1. La2ZnPtO6 [C2/m], Ga substituting for Zn, 1 in 4: r²SCAN (remark: doubtful: the moment doesn't fit the electron count, so bands are partly filled on this k-mesh) net spin moment of the cell 0.849 μB, largest spin moment on one atom 0.231 μB
2. BeHgZn3Te5(100) surface [Imm2, #44], t_film = 6.4 Å: PBEsol calculated band gap 0.95 eV
3. Pt$_2$CuS$_4$ [P-1], Te on the S site (next to 2 Cu and 2 Pt), 1-in-24 replacement: r²SCAN lattice constant a 6.253 Å, lattice constant b 6.437 Å, lattice constant c 6.977 Å, mean distance from the doped site to its 4 nearest neighbours 2.594 Å, change in volume per atom 1.721 %
4. YLu$_3$Si$_4$ [Cm]: PET-MAD-S 1.6 (machine-learned potential) shear modulus (Hill average) 63.80 GPa, Young's modulus (Hill average) 153.9 GPa, highest zone-centre vibration of the computed cell 338.6 cm⁻¹, energy of mixing from YSi and LuSi in the Cmcm structure 14.23 meV/atom, Poisson's ratio (Hill average) 0.206, longitudinal speed of sound in a polycrystal 4.805 km/s